Simulation summary

RPBE//rev-vdW-DF2 predicts that the conversion of cyclo[CH(SiCl3)CHCHCHCH]* to cyclo[CH(SiCl2)CHCHCHCH]* + Cl* over PtSi(011) (Si-terminated, axes chosen so that b < a < c) (remark: not checked against measurements) has an energy change of the surface reaction, each species adsorbed on its own of -0.47 eV. optB88-vdW//rev-vdW-DF2 predicts that the reaction Mo(C6H6)* + O* → Mo* + cyclo[CH(O)CHCHCHCHCH]* on Mo(110) (remark: this method puts whole depositions too far uphill) has an energy change of the surface reaction, each species adsorbed on its own of 1.87 eV.